DFT results

the reaction MoO2I2* → MoO2I* + I* on Mo(110) precovered with 10.7 O per nm², 1.12 nm² cell by optB88-vdW//rev-vdW-DF2 (remark: the same calculation in rev-vdW-DF2 missed its lab check on clean surfaces' barriers; the layer rearranges into a higher form than its reference, and a lower one may exist; the layer has a lower arrangement that the search missed; the barrier may be far too high, as the path may not begin at the reactant's lowest pose; no saddle was found on the path) => proposed-path peak energy vs. separately adsorbed products 1.01 eV
low-density amorphous InGaZnO₄ (4.75 g/cm³), Zn atom (bonded to 4 O at 1.90 to 2.10 Å), pristine structure from quench run 2 by r2SCAN with semicore states (remark: such values missed their lab check; a learned potential made the glass) => C_Q(⁶⁷Zn) 34.6 MHz
amorphous InGaO_x (In/Ga = 1/1), Ga atom (bonded to 4 O; to 5 O without the defect; 2.34 Å from the defect) at interstitial H (charge +1; as a hydroxyl; nearest metals Ga at 2.3 Å, Ga at 2.3 Å, Ga at 2.5 Å, Ga at 2.9 Å and In at 3.2 Å) by HSE06 on r2SCAN geometries (remark: such values missed their lab check; a learned potential made the glass) => ⁷¹Ga quadrupolar coupling constant C_Q 23.0 MHz
gaseous zirconium tetrabromide (ZrBr4), Zr atom (bonded to 4 Br), isolated molecule by HSE06 ΔSCF on r2SCAN+rVV10 geometries (remark: its lab check passed, but lacked some of these elements; its calibration, in a metal, may not carry over; less sure for a transition metal in a compound) => Zr 3d5/2 XPS binding energy on the vacuum scale with single-line experimental calibration 188.78 eV